Computed values

LDA on r2SCAN+rVV10 geometries run on orthorhombic (Pca2_1) Hf₀.₅Zr₀.₅O₂(111) ferroelectric capacitor with Mo-terminated MoN(0001) electrodes at zero bias, t_FE = 6 cation layers, ordered alloy, MoN (NiAs type) strained to match the FE, single domain, abrupt electrode/FE interfaces, P = 0 for cubic fluorite (remark: the same calculation in HSE06 missed its lab check; the electrode is strained by up to 5.4%) finished: electron Schottky barrier height with polarization pointing away from the interface = 1.16 eV, n-type SBH (polarization into the interface) = 0.92 eV, hole injection barrier at the electrode from which the polarization points away = 2.81 eV, depth of the valence-band maximum below the electrode Fermi level (P toward the interface) = 3.05 eV
PBEsol on r2SCAN+rVV10 geometries run on short-circuited NiAl(001)/wz-AlN(0001)/NiAl(001) heterostructure with each electrode terminated by its Al plane, 8 cation layers, CsCl-type NiAl pseudomorphic to the film, single ferroelectric domain, abrupt junctions (remark: the same calculation in HSE06 missed its lab check; the electrode is strained by up to 6.0%) finished: electron Schottky barrier height with polarization pointing away from the interface = 1.45 eV, n-type SBH (polarization into the interface) = 2.31 eV, hole injection barrier at the electrode from which the polarization points away = 2.80 eV, depth of the valence-band maximum below the electrode Fermi level (P toward the interface) = 1.94 eV
HSE06 band edges on the r2SCAN+rVV10 line-up run on polar Pca2_1 Hf₀.₅Zr₀.₅O₂(001) slab between the (110) faces of two tungsten electrodes shorted together, 8 cation layers thick, ordered alloy, bcc W strained to match the film, abrupt interfaces, single domain, polarization relative to cubic fluorite, 1/2 extra F per outermost cation at the top interface, P pointing toward that interface (remark: this method missed its lab check) finished: electron Schottky barrier height with polarization pointing away from the interface = 2.14 eV, n-type SBH (polarization into the interface) = 2.40 eV, hole injection barrier at the electrode from which the polarization points away = 3.66 eV, depth of the valence-band maximum below the electrode Fermi level (P toward the interface) = 3.40 eV
PBEsol on r2SCAN+rVV10 geometries run on orthorhombic (Pca2_1) ZrO₂(001) ferroelectric capacitor with B-terminated ZrB₂(0001) electrodes at zero bias, monodomain ferroelectric 8 cation layers thick, AlB₂-phase ZrB₂ strained to be commensurate with it, sharp interfaces, zero of polarization at cubic fluorite (remark: the same calculation in HSE06 missed its lab check) finished: electron Schottky barrier height with polarization pointing away from the interface = 1.46 eV, n-type SBH (polarization into the interface) = 1.58 eV, hole injection barrier at the electrode from which the polarization points away = 2.43 eV, depth of the valence-band maximum below the electrode Fermi level (P toward the interface) = 2.31 eV
PBEsol with a finer k-mesh on r2SCAN+rVV10 geometries run on a shorted capacitor of tetragonal (P4mm) BaTiO3 (001) between Cr(001) electrodes, 16 cation planes thick, ending in TiO2 below and BaO above, bcc Cr strained to fit the film, single domain, polarized away from the top interface (remark: the same calculation in HSE06 missed its lab check; an interface reacted; carriers spilled into the film in r2SCAN+rVV10, so barriers and fields reflect a pinned band edge, not the interface) finished: electron Schottky barrier height with polarization pointing away from the interface = -0.46 eV, n-type SBH (polarization into the interface) = 0.07 eV, hole injection barrier at the electrode from which the polarization points away = 2.29 eV, depth of the valence-band maximum below the electrode Fermi level (P toward the interface) = 1.76 eV
PBEsol on r2SCAN+rVV10 geometries run on short-circuited Fe(001)/BaTiO₃(001)/Fe(001) capacitor with a tetragonal P4mm film, monodomain ferroelectric of 17 cation planes with TiO₂ terminations, bcc iron epitaxially strained to it, atomically sharp interfaces (remark: the same calculation in HSE06 missed its lab check; carriers spilled into the film in r2SCAN+rVV10, so barriers and fields reflect a pinned band edge, not the interface) finished: electron Schottky barrier height with polarization pointing away from the interface = 0.06 eV, n-type SBH (polarization into the interface) = -0.22 eV, hole injection barrier at the electrode from which the polarization points away = 1.76 eV, depth of the valence-band maximum below the electrode Fermi level (P toward the interface) = 2.04 eV
RPBE on r2SCAN+rVV10 geometries run on shorted SrVO₃(001)/KNbO₃(001)/SrVO₃(001) MFM stack (tetragonal P4mm ferroelectric, VO₂ electrode termination), KO-terminated film of 17 cation planes, cubic perovskite SrVO₃ electrodes coherently strained to the film, sharp interfaces, monodomain (remark: the same calculation in HSE06 missed its lab check; sensitive to the k-mesh; sensitive to spin; carriers spilled into the film in r2SCAN+rVV10, so barriers and fields reflect a pinned band edge, not the interface) finished: electron Schottky barrier height with polarization pointing away from the interface = -0.02 eV, n-type SBH (polarization into the interface) = -0.21 eV, hole injection barrier at the electrode from which the polarization points away = 1.66 eV, depth of the valence-band maximum below the electrode Fermi level (P toward the interface) = 1.85 eV
PBEsol with a finer k-mesh on r2SCAN+rVV10 geometries run on a shorted capacitor of wurtzite Al0.75Sc0.25N (0001) between Zr-ended ZrB2(0001) electrodes, 8 cation planes thick, ordered alloy with zigzag chains of the rarer cation, AlB2-type ZrB2 strained to fit the film, abrupt single-domain model (remark: the same calculation in HSE06 missed its lab check; carriers spilled into the film in r2SCAN+rVV10, so barriers and fields reflect a pinned band edge, not the interface) finished: electron Schottky barrier height with polarization pointing away from the interface = -0.06 eV, n-type SBH (polarization into the interface) = 1.65 eV, hole injection barrier at the electrode from which the polarization points away = 3.79 eV, depth of the valence-band maximum below the electrode Fermi level (P toward the interface) = 2.08 eV
PBEsol on r2SCAN+rVV10 geometries run on short-circuited Rh(001)/BaTiO₃(001)/Rh(001) capacitor with a tetragonal P4mm film, film of 16 cation planes, TiO₂ (bottom) and BaO (top) terminations, fcc Rh electrodes coherently strained to the film, sharp interfaces, monodomain, spontaneously switched from P down to P up (remark: the same calculation in HSE06 missed its lab check) finished: electron Schottky barrier height with polarization pointing away from the interface = 0.35 eV, n-type SBH (polarization into the interface) = 0.63 eV, hole injection barrier at the electrode from which the polarization points away = 1.49 eV, depth of the valence-band maximum below the electrode Fermi level (P toward the interface) = 1.20 eV
TASK on r2SCAN+rVV10 geometries run on tetragonal P4mm BaTiO₃(001) slab between two TiN(001) contacts held at the same potential, 16 cation planes thick, ending in TiO2 below and BaO above, rock-salt TiN strained to fit the film, abrupt single-domain model, polarized away from the top interface (remark: the same calculation in HSE06 missed its lab check; the electrode is strained by up to 6.1%; carriers spilled into the film in r2SCAN+rVV10, so barriers and fields reflect a pinned band edge, not the interface; rough, as the potential in the film isn't linear) finished: electron Schottky barrier height with polarization pointing away from the interface = -0.48 eV, n-type SBH (polarization into the interface) = -0.05 eV, hole injection barrier at the electrode from which the polarization points away = 3.10 eV, depth of the valence-band maximum below the electrode Fermi level (P toward the interface) = 2.67 eV
r2SCAN+rVV10 run on short-circuited Cu/o-Hf₀.₅Zr₀.₅O₂/Cu heterostructure (polar Pca2_1 phase, all layers (001)-oriented), 8-cation-plane slab with ordered cations, fcc Cu epitaxially strained to the slab, atomically abrupt contacts, no domain walls, zero of polarization at cubic fluorite (remark: the same calculation in HSE06 missed its lab check) finished: electron Schottky barrier height with polarization pointing away from the interface = 1.87 eV, n-type SBH (polarization into the interface) = 1.95 eV, hole injection barrier at the electrode from which the polarization points away = 2.73 eV, depth of the valence-band maximum below the electrode Fermi level (P toward the interface) = 2.65 eV
TASK on r2SCAN+rVV10 geometries run on parallel-plate capacitor of wurtzite-type Al₀.₆₇Sc₀.₃₃N(0001) with both Al(111) plates grounded, 8 cation planes thick, ordered alloy with zigzag chains of the rarer cation, fcc Al strained to fit the film, abrupt single-domain model, with 1 N added for each outermost cation at its top interface, polarized away from the top interface (remark: the same calculation in HSE06 missed its lab check; an electrode reconstructed) finished: electron Schottky barrier height with polarization pointing away from the interface = 2.02 eV, n-type SBH (polarization into the interface) = 1.42 eV, hole injection barrier at the electrode from which the polarization points away = 1.76 eV, depth of the valence-band maximum below the electrode Fermi level (P toward the interface) = 2.36 eV
RPBE on r2SCAN+rVV10 geometries run on shorted SrRuO₃(001)/PbTiO₃(001)/SrRuO₃(001) MFM stack (tetragonal P4mm ferroelectric, SrO electrode termination), 17 cation planes thick, ending in TiO2, cubic perovskite SrRuO3 strained to fit the film, abrupt single-domain model, with Al in place of all the outermost cations at its top interface, polarized toward the top interface, reached by spontaneous reversal from the opposite polarity (remark: the same calculation in HSE06 missed its lab check; sensitive to spin; carriers spilled into the film in r2SCAN+rVV10, so barriers and fields reflect a pinned band edge, not the interface) finished: electron Schottky barrier height with polarization pointing away from the interface = 1.73 eV, n-type SBH (polarization into the interface) = 0.81 eV, hole injection barrier at the electrode from which the polarization points away = 0.02 eV, depth of the valence-band maximum below the electrode Fermi level (P toward the interface) = 0.94 eV
TASK on r2SCAN+rVV10 geometries run on a shorted capacitor of polar (Pca21) Hf0.5Zr0.5O2 (001) between Si-ended CoSi2(001) electrodes, 6 cation planes thick, ordered alloy, fluorite-type CoSi2 strained to fit the film, abrupt single-domain model, polarization counted from cubic fluorite (remark: the same calculation in HSE06 missed its lab check; the electrode is strained by up to 5.1%; the film is so thin that its interfaces distort its middle) finished: electron Schottky barrier height with polarization pointing away from the interface = 1.88 eV, n-type SBH (polarization into the interface) = 1.83 eV, hole injection barrier at the electrode from which the polarization points away = 3.50 eV, depth of the valence-band maximum below the electrode Fermi level (P toward the interface) = 3.55 eV
PBEsol with a finer k-mesh on r2SCAN+rVV10 geometries run on a shorted capacitor of polar (Pca21) Hf0.5Zr0.5O2 (001) between Ti-ended TiC(111) electrodes, 8 cation planes thick, ordered alloy, rock-salt TiC strained to fit the film, abrupt single-domain model, polarization counted from cubic fluorite (remark: the same calculation in HSE06 missed its lab check; the film became distorted at an interface) finished: electron Schottky barrier height with polarization pointing away from the interface = 0.60 eV, n-type SBH (polarization into the interface) = 0.42 eV, hole injection barrier at the electrode from which the polarization points away = 3.41 eV, depth of the valence-band maximum below the electrode Fermi level (P toward the interface) = 3.59 eV
HSE06 band edges on the r2SCAN+rVV10 line-up run on a shorted capacitor of tetragonal (P4mm) BaTiO3 (001) between RuO2-ended SrRuO3(001) electrodes, 17 cation planes thick, ending in BaO, cubic perovskite SrRuO3 strained to fit the film, abrupt single-domain model, with La in place of all the outermost cations at its top interface, polarized away from the top interface (remark: this method missed its lab check; sensitive to spin; a band edge is near the Fermi level in r2SCAN+rVV10, so carriers may spill into the film) finished: electron Schottky barrier height with polarization pointing away from the interface = 0.77 eV, n-type SBH (polarization into the interface) = 0.54 eV, hole injection barrier at the electrode from which the polarization points away = 2.56 eV, depth of the valence-band maximum below the electrode Fermi level (P toward the interface) = 2.79 eV
TASK on r2SCAN+rVV10 geometries run on orthorhombic (Pca2_1) ZrO₂(001) ferroelectric capacitor with Zr-terminated ZrN(111) electrodes at zero bias, t_FE = 8 cation layers, B1-ZrN strained to the FE lattice, abrupt monodomain model, P vs. cubic fluorite (remark: the same calculation in HSE06 missed its lab check; the electrode is strained by up to 6.2%; a band edge is near the Fermi level in r2SCAN+rVV10, so carriers may spill into the film) finished: electron Schottky barrier height with polarization pointing away from the interface = 0.84 eV, n-type SBH (polarization into the interface) = 0.22 eV, hole injection barrier at the electrode from which the polarization points away = 4.28 eV, depth of the valence-band maximum below the electrode Fermi level (P toward the interface) = 4.90 eV
PBEsol on r2SCAN+rVV10 geometries run on parallel-plate capacitor of wurtzite-type GaN(0001) with both Ir(111) plates grounded, 8 cation layers thick, fcc Ir strained to match the film, abrupt interfaces, single domain (remark: the same calculation in HSE06 missed its lab check; in GaN, electron barriers came out too high and hole barriers too low) finished: electron Schottky barrier height with polarization pointing away from the interface = 0.81 eV, n-type SBH (polarization into the interface) = 1.33 eV, hole injection barrier at the electrode from which the polarization points away = 1.10 eV, depth of the valence-band maximum below the electrode Fermi level (P toward the interface) = 0.57 eV
RPBE on r2SCAN+rVV10 geometries run on a shorted capacitor of wurtzite Al0.67Sc0.33N (0001) between Rh(111) electrodes, 8 cation planes thick, ordered alloy with zigzag chains of the rarer cation, fcc Rh strained to fit the film, abrupt single-domain model (remark: the same calculation in HSE06 missed its lab check) finished: electron Schottky barrier height with polarization pointing away from the interface = 1.56 eV, n-type SBH (polarization into the interface) = 1.63 eV, hole injection barrier at the electrode from which the polarization points away = 1.40 eV, depth of the valence-band maximum below the electrode Fermi level (P toward the interface) = 1.32 eV
PBEsol with a finer k-mesh on r2SCAN+rVV10 geometries run on a shorted capacitor of polar (Pca21) ZrO2 (001) between Hf-ended HfN(111) electrodes, 8 cation planes thick, rock-salt HfN strained to fit the film, abrupt single-domain model, polarization counted from cubic fluorite (remark: the same calculation in HSE06 missed its lab check; a band edge is near the Fermi level in r2SCAN+rVV10, so carriers may spill into the film) finished: electron Schottky barrier height with polarization pointing away from the interface = 0.77 eV, n-type SBH (polarization into the interface) = 0.18 eV, hole injection barrier at the electrode from which the polarization points away = 3.08 eV, depth of the valence-band maximum below the electrode Fermi level (P toward the interface) = 3.68 eV
RPBE on r2SCAN+rVV10 geometries run on short-circuited NiSi₂(111)/wz-Al₀.₇₅Y₀.₂₅N(0001)/NiSi₂(111) heterostructure with each electrode terminated by its Si plane, 8 cation planes thick, ordered alloy with zigzag chains of the rarer cation, fluorite-type NiSi2 strained to fit the film, abrupt single-domain model (remark: the same calculation in HSE06 missed its lab check) finished: electron Schottky barrier height with polarization pointing away from the interface = 1.27 eV, n-type SBH (polarization into the interface) = 0.95 eV, hole injection barrier at the electrode from which the polarization points away = 1.56 eV, depth of the valence-band maximum below the electrode Fermi level (P toward the interface) = 1.89 eV
RPBE on r2SCAN+rVV10 geometries run on wurtzite-phase ZnO (0001) layer between two grounded Ru (0001) contacts, 8 cation planes thick, hcp Ru strained to fit the film, abrupt single-domain model (remark: the same calculation in HSE06 missed its lab check; carriers spilled into the film in r2SCAN+rVV10, so barriers and fields reflect a pinned band edge, not the interface) finished: electron Schottky barrier height with polarization pointing away from the interface = -0.78 eV, n-type SBH (polarization into the interface) = 0.18 eV, hole injection barrier at the electrode from which the polarization points away = 1.69 eV, depth of the valence-band maximum below the electrode Fermi level (P toward the interface) = 0.73 eV
spin-polarized r2SCAN+rVV10 on geometries relaxed without spin run on a shorted capacitor of tetragonal (P4mm) KNbO3 (001) between Pd(001) electrodes, 16 cation planes thick, ending in NbO2 below and KO above, fcc Pd strained to fit the film, abrupt single-domain model, polarized toward the top interface (remark: the same calculation in HSE06 missed its lab check; carriers spilled into the film in r2SCAN+rVV10, so barriers and fields reflect a pinned band edge, not the interface) finished: electron Schottky barrier height with polarization pointing away from the interface = -0.06 eV, n-type SBH (polarization into the interface) = 0.49 eV, hole injection barrier at the electrode from which the polarization points away = 2.05 eV, depth of the valence-band maximum below the electrode Fermi level (P toward the interface) = 1.50 eV
PBEsol on r2SCAN+rVV10 geometries run on a shorted capacitor of wurtzite Al0.67Sc0.33N (0001) between Pt(111) electrodes, 8 cation planes thick, ordered alloy with zigzag chains of the rarer cation, fcc Pt strained to fit the film, abrupt single-domain model, with Al in place of all the outermost cations at its top interface, polarized away from the top interface (remark: the same calculation in HSE06 missed its lab check) finished: electron Schottky barrier height with polarization pointing away from the interface = 1.63 eV, n-type SBH (polarization into the interface) = 1.84 eV, hole injection barrier at the electrode from which the polarization points away = 1.19 eV, depth of the valence-band maximum below the electrode Fermi level (P toward the interface) = 0.98 eV